{"formula": "α-quartz SiO2", "sg": "P3221", "case": "interstitial F next to interstitial H, charge +1, spin 1/2, about C1 symmetry, nucleus: Si with 4 O at 1.60 to 1.63 Å, 3.06 Å from the atom with the most spin", "xc": "PBEsol on HSE06 geometries", "remark": "HSE06, which gave the structure, may spread the hole too far", "net spin on the atom (in its Voronoi cell) [electrons]": 0.000}
{"formula": "4H-SiC", "case": "complex formed by the H interstitial and a B substitutional on Si, 4H polytype, charge -1, spin 1/2, on the hexagonal site of Si, about C3v symmetry, nucleus: Si with 4 C at 1.87 to 1.91 Å, 2.55 Å from the atom with the most spin, mean of 3 alike", "xc": "HSE", "net spin on the atom (in its Voronoi cell) [electrons]": 0.050, "net s spin on the atom (in its PAW sphere) [electrons]": 0.003, "net p spin on the atom (in its PAW sphere) [electrons]": 0.004, "net d spin on the atom (in its PAW sphere) [electrons]": 0.013}
{"formula": "monoclinic HfO₂", "sg": "P2₁/c, No. 14", "case": "complex formed by a vacant O site and an In substitutional on Hf, charge -2, spin 1/2, on the O site with 3 Hf at a mean 2.08 Å, about C1 symmetry, nucleus: Hf with 7 O at 2.04 to 2.26 Å, 5.8 Å from the atom with the most spin", "xc": "DD-PBE0 on HSE06 geometries", "net spin on the atom (in its Voronoi cell) [electrons]": 0.007}
{"formula": "beta-Si₃N₄", "case": "Ta interstitial, charge +3, spin 1, about S6 symmetry, nucleus: Si with 4 N at 1.71 to 1.80 Å, 3.48 Å from the atom with the most spin, mean of 6 alike", "xc": "PBEsol on HSE06 geometries", "net spin on the atom (in its Voronoi cell) [electrons]": 0.006}
{"formula": "Si", "case": "substitutional Sc, charge 0, spin 1/2, about Cs symmetry, nucleus: Sc with 4 Si at 2.61 to 2.67 Å, part of the defect, 2.67 Å from the atom with the most spin", "xc": "HSE", "remark": "sensitive to the k-mesh", "net spin on the atom (in its Voronoi cell) [electrons]": 0.183, "net s spin on the atom (in its PAW sphere) [electrons]": 0.005, "net p spin on the atom (in its PAW sphere) [electrons]": 0.023, "net d spin on the atom (in its PAW sphere) [electrons]": 0.120}
{"formula": "rutile SnO₂", "case": "N substitutional on O, charge 0, spin 1/2, about C2v symmetry, nucleus: Sn with 5 O at 2.05 to 2.08 Å and 1 N at 2.11 Å, 2.11 Å from the atom with the most spin, mean of 2 alike", "xc": "HSE", "net spin on the atom (in its Voronoi cell) [electrons]": -0.005, "net s spin on the atom (in its PAW sphere) [electrons]": -0.007, "net p spin on the atom (in its PAW sphere) [electrons]": -0.008, "net d spin on the atom (in its PAW sphere) [electrons]": 0.002, "net f spin on the atom (in its PAW sphere) [electrons]": 0.004}
{"formula": "HfSiO₄", "sg": "I4₁/amd, No. 141", "case": "vacant Si site, charge +1, spin 3/2, about Cs symmetry, nucleus: Si with 5 O at 1.65 to 1.78 Å, part of the defect, 3.28 Å from the atom with the most spin", "xc": "r²SCAN on HSE06 geometries", "remark": "this charge is never the stable one; a lower, rearranged state exists; the state is in doubt; the ground state is unsure", "net spin on the atom (in its Voronoi cell) [electrons]": -0.016}